When a Si atom occupying an As lattice site in InTa$_4$C$_2$As (space group P-6m2) (1 in 4) is calculated with r2SCAN+SOC (remark: doubtful: it includes the strain energy of another functional's geometry), the substitution energy is 0.35 eV.
We ran HSE06 on Mg2AgInSe4 (space group Cm) and found that its lattice constant a is 15.55 Å, its lattice constant b is 4.262 Å, its lattice constant c is 7.417 Å, its density is 4.466 g/cm³, its mean distance to the nearest neighbour is 2.569 Å and its β of the conventional cell is 117.4 °.
We ran r2SCAN on a (110) film of Ni$_3$Sr$_2$ (about 9 Å thick, with La for the outermost Sr) and found that its work function is 2.98 eV.
We ran PBEsol on Zn$_3$CdMgTe$_5$ (010) (space group Cm) (6.6 Å film) and found that its ionization potential is 5.30 eV.